First-principles data

crystal & symmetry & theory & bulk modulus [GPa] & lab value \\
\hline
monoclinic Sr$_{2}$(O$_{2}$)F$_{2}$ & C2/m & DFT-r2SCAN & 77 & - \\
monoclinic MgBr$_{2}$·9H$_{2}$O & C2/c & r2SCAN+rVV10 & 18 & - \\
SnSbSe2 & P21/m & r2SCAN+rVV10 & 28 & - \\
tetragonal WMoB$_{2}$ & I$\bar{4}$m2 & DFT-r2SCAN & 342 & - \\
V3Fe4 & R-3 & DFT-r2SCAN & 128 & - \\
hexagonal Mn$_{2}$Ni$_{3}$Si & P6$_{3}$/mmc & DFT-r2SCAN & 168 & - \\
Rb2NaHoF6 & Fm-3m & DFT-r2SCAN & 42 & - \\
monoclinic Ta$_{11}$Nb$_{5}$ & Pm & DFT-r2SCAN & 195 & - \\
CeCo4B4-type HoRh$_{4}$B$_{4}$ & - & DFT-r2SCAN & 246 & - \\
C6H11Cd2Cl5N2O3 & P-1 & r2SCAN+rVV10 & 18 & - \\
trigonal SrGeSeO$_{6}$ & P312 & DFT-r2SCAN & 121 & - \\
orthorhombic Ca$_{12}$MgAg$_{5}$ & Immm & DFT-r2SCAN & 27 & - \\
Sc3Te & Cmcm & DFT-r2SCAN & 70 & - \\
monoclinic Ba$_{3}$Pt$_{2}$Sn$_{4}$ & C2/m & DFT-r2SCAN & 48 & - \\
tetragonal Ca$_{2}$Rh$_{5}$B$_{2}$Sb & P4/mbm & DFT-r2SCAN & 158 & - \\
rhombohedral PdHfF$_{6}$ & R$\bar{3}$ & DFT-r2SCAN & 13 & - \\
stannite-type Cu$_{2}$FeGeS$_{4}$ & - & DFT-r2SCAN & 82 & - \\
C8H7BF3K & Pca21 & r2SCAN+rVV10 & 10 & - \\
orthorhombic Zr$_{2}$WO$_{4}$(PO$_{4}$)$_{2}$ & Pbcn & DFT-r2SCAN & 67 & bulk modulus 61.3 GPa (298 K) \\
monoclinic TaWTe$_{4}$ & Cm & r2SCAN+rVV10 & 48 & - \\
orthorhombic TmCd$_{3}$ & Cmcm & DFT-r2SCAN & 66 & - \\
rhombohedral MgIn$_{4}$GeSe$_{8}$ & R3m & r2SCAN+rVV10 & 59 & - \\
tetragonal CoPd$_{6}$Zn & P4/mmm & DFT-r2SCAN & 173 & - \\
Nb2IrZn & Pmmm & DFT-r2SCAN & 208 & - \\